Crystal & Space group & System & Method & Remark & Result \\
\hline
bixbyite indium oxide & Ia-3 & Rh substituting for In, Wyckoff 8a site, 6-fold coordinated by O, mean neighbour distance 2.18 Å & r²SCAN with HSE06 band edges & - & zero phonon line (hole capture at charge 0) 1.66 eV; relaxation energy (hole capture at charge 0) 0.52 eV; mean phonon energy (hole capture at charge 0) 57 meV; lower bound on the Huang Rhys factor (hole capture at charge 0) 9.1; classical barrier to nonradiative capture (hole capture at charge 0) 0.63 eV; emission width at 300 K (hole capture at charge 0) 0.45 eV \\
2H-molybdenum diselenide & - & Ga substituting for Mo & HSE06 & not checked against measurements & zero phonon line (electron capture at charge 0) 0.89 eV; relaxation energy (electron capture at charge 0) 0.04 eV; emission peak if radiative (electron capture at charge 0) 0.85 eV; emission width at 300 K (electron capture at charge 0) 0.10 eV \\